DFT results

| Compound | Symmetry | Theory | Elastic shear modulus [GPa] | Young's modulus [GPa] |
|---|---|---|---|---|
| Ti2WC3 | P63/mmc | r2SCAN | 224 | 542 |